When CaN₆ in Fddd, no. 70 is calculated with r²SCAN, the computed minimum direct energy gap is 3.90 eV.
We ran HSE06 on zinc-blende AgBr and found that its computed minimum direct energy gap is 2.43 eV. When AgBr (phase not stated) is measured, the smallest direct gap is 4.44 eV (4.2 K, exciton peak plus binding energy, optical absorption).